Calculated properties

HSE03 run on Si₂GeSn (I2₁2₁2₁, no. 24) finished: calculated largest energy gap near the Fermi level = 0.673 eV, calculated electronic gap between occupied and empty levels = 0.673 eV
HSE06 run on Rb₂Co₂NiS₄ (Fmmm, no. 69), (110)-oriented surface, 4.9 Å thick layer finished: total magnetic moment per atom = 0.44 μB/atom
r2SCAN run on Cu₃Sn (Pm3̄m, no. 221), (111)-oriented surface, 4.4 Å thick layer finished: surface energy γ = 0.87 J/m²
r2SCAN+SOC run on Y₂Pt₆Si (R3̄m, no. 166), (0001)-oriented surface, 17.3 Å thick layer finished: density of states within about 0.2 eV of the Fermi energy = 0.289 states/eV per atom
r2SCAN run on Cs2PdSb2 (C2/c) finished: a-axis lattice constant = 7.675 Å, length of lattice vector b = 15.25 Å, unit cell dimension c = 6.845 Å
PET-MAD-S 1.6 (machine-learned potential) run on La₂Pd₆In (P3̄m1, no. 164) (remark: without LO-TO splitting) finished: ω_max(Γ) = 219 cm^-1
r2SCAN run on strontium pyroniobate (C2/m, no. 12), (110)-oriented surface, 11.2 Å thick layer finished: calculated direct band gap = 4.509 eV [observed: bulk Sr2Nb2O7 (layered perovskite, Cmc21): band gap = 4.0 eV]
WC run on TiW₂ (I4/mmm, no. 139), (001)-oriented surface, 4.7 Å thick layer finished: WF = 3.82 eV
HISS run on MgZnS₂ (Pnma, no. 62), (001)-oriented surface, 6.9 Å thick layer finished: conduction band minimum below the vacuum level = 2.86 eV
r2SCAN run on CeCuAl (P-62m) finished: total magnetic moment per atom = 0.35 μB/atom
MACE-MPA-0 (machine-learned potential) run on Hf₂Ti₃C₄ (C2/m, no. 12), Si_C defect (next to 1 Hf and 5 Ti), on 1 of 12 sublattice sites finished: substitution energy E_sub = 2.61 eV
PBEsol run on TiAu₂Al (Fm3̄m, no. 225), (110)-oriented surface, 9.0 Å thick layer finished: density of states within about 0.2 eV of the Fermi energy = 0.794 states/eV per atom